DFT results

GaYLuSbO₇ (C2/c, No. 15) (wavelength: 248, thickness: 2000, diameter: 50, bias: 3, gap: HSE06, bands: semilocal, hole mobility: 2.5) was studied in a photodiode's simulation (drift-diffusion from r2SCAN and HSE06, with an input set by hand) (remark: with an input set by hand), where its photodiode bandwidth equals 3.82 GHz, its quantum efficiency at 248 nm equals 99 %, its bandwidth-efficiency product equals 3.78 GHz and its saturation current density equals 378.2 A/cm².
CoAuO2 (P63/mmc) was studied in a photodiode's simulation (drift-diffusion, with HSE06's gap and AMSET on r2SCAN+U's bands), where its photodiode bandwidth equals 36.02 GHz, its bandwidth-efficiency product equals 36.02 GHz, its saturation current density equals 3104.8 A/cm² and its quantum efficiency at 530 nm equals 100 %.